[r²SCAN] V6Mn5Ir [Immm]: orbital-resolved DOS at E_F for V 3d (eV⁻¹ per V atom) = 0.49, orbital-resolved DOS at E_F for Mn 3d (eV⁻¹ per Mn atom) = 0.30, orbital-resolved DOS at E_F for Ir 5d (eV⁻¹ per Ir atom) = 0.55
[r²SCAN] Y3Rh2In3 [P-62m]: orbital-resolved DOS at E_F for Y 4d (eV⁻¹ per Y atom) = 0.51, orbital-resolved DOS at E_F for Rh 4d (eV⁻¹ per Rh atom) = 0.37, orbital-resolved DOS at E_F for In 5s (eV⁻¹ per In atom) = 0.032, orbital-resolved DOS at E_F for In 5p (eV⁻¹ per In atom) = 0.57
[r²SCAN] TiPtGa2 [P4/mmm, tetragonal]: orbital-resolved DOS at E_F for Ti 3d (eV⁻¹ per Ti atom) = 1.14, orbital-resolved DOS at E_F for Pt 5d (eV⁻¹ per Pt atom) = 0.31, orbital-resolved DOS at E_F for Ga 4s (eV⁻¹ per Ga atom) = 0.022, orbital-resolved DOS at E_F for Ga 4p (eV⁻¹ per Ga atom) = 0.14
[r²SCAN] Ba3Cu [P4/mmm, tetragonal]: orbital-resolved DOS at E_F for Ba 5d (eV⁻¹ per Ba atom) = 0.76, orbital-resolved DOS at E_F for Cu 3d (eV⁻¹ per Cu atom) = 0.050
[r²SCAN] BaCaMg2Rh [P4/mmm]: orbital-resolved DOS at E_F for Ba 5d (eV⁻¹ per Ba atom) = 1.13, orbital-resolved DOS at E_F for Ca 3d (eV⁻¹ per Ca atom) = 0.41, orbital-resolved DOS at E_F for Rh 4d (eV⁻¹ per Rh atom) = 0.21
[r²SCAN] LaNi12 [I4/mmm]: orbital-resolved DOS at E_F for La 5d (eV⁻¹ per La atom) = 0.26, orbital-resolved DOS at E_F for La 4f (eV⁻¹ per La atom) = 0.045, orbital-resolved DOS at E_F for Ni 3d (eV⁻¹ per Ni atom) = 1.09
[r²SCAN] MnRu2Zn [P4/mmm]: orbital-resolved DOS at E_F for Mn 3d (eV⁻¹ per Mn atom) = 0.21, orbital-resolved DOS at E_F for Ru 4d (eV⁻¹ per Ru atom) = 0.53, orbital-resolved DOS at E_F for Zn 3d (eV⁻¹ per Zn atom) = 0.022
[r2SCAN+U] ZnCr3(SO4)6 [R3]: orbital-resolved DOS at E_F for Zn 3d (eV⁻¹ per Zn atom) = 0.092, orbital-resolved DOS at E_F for Cr 3d (eV⁻¹ per Cr atom) = 0.79, orbital-resolved DOS at E_F for S 3p (eV⁻¹ per S atom) = 0.004, orbital-resolved DOS at E_F for O 2p (eV⁻¹ per O atom) = 0.17
[r2SCAN+rVV10] Sr2IrGa [R3m]: orbital-resolved DOS at E_F for Sr 4d (eV⁻¹ per Sr atom) = 0.48, orbital-resolved DOS at E_F for Ir 5d (eV⁻¹ per Ir atom) = 0.42, orbital-resolved DOS at E_F for Ga 4s (eV⁻¹ per Ga atom) = 0.071, orbital-resolved DOS at E_F for Ga 4p (eV⁻¹ per Ga atom) = 0.47
[r²SCAN] SrCu4Al6 [P-6m2, hexagonal]: orbital-resolved DOS at E_F for Sr 4d (eV⁻¹ per Sr atom) = 0.33, orbital-resolved DOS at E_F for Cu 3d (eV⁻¹ per Cu atom) = 0.057, orbital-resolved DOS at E_F for Al 3p (eV⁻¹ per Al atom) = 0.23
[r²SCAN] SrLa5Zn6 [Cmmm, orthorhombic]: orbital-resolved DOS at E_F for Sr 4d (eV⁻¹ per Sr atom) = 0.72, orbital-resolved DOS at E_F for La 5d (eV⁻¹ per La atom) = 1.44, orbital-resolved DOS at E_F for La 4f (eV⁻¹ per La atom) = 0.14, orbital-resolved DOS at E_F for Zn 3d (eV⁻¹ per Zn atom) = 0.017
[r²SCAN] TaNb2Pt3 [Pmma]: orbital-resolved DOS at E_F for Ta 5d (eV⁻¹ per Ta atom) = 0.57, orbital-resolved DOS at E_F for Nb 4d (eV⁻¹ per Nb atom) = 0.52, orbital-resolved DOS at E_F for Pt 5d (eV⁻¹ per Pt atom) = 0.27